Calculated properties

r2SCAN+U+rVV10 shifted to the HSE06 gap gives trigonal Cl14 K6 V3 (P3) a calculated onset–gap separation (E_onset − E_gap) of 0.24 eV, a lowest photon energy with direct absorption coefficient α_dir ≥ 10 μm⁻¹ of 5.16 eV, a direct absorption coefficient at 589 nm of 0.00 per μm and a theoretical maximum power conversion efficiency of a 0.5 μm thick solar cell from direct absorption of 8.2 %.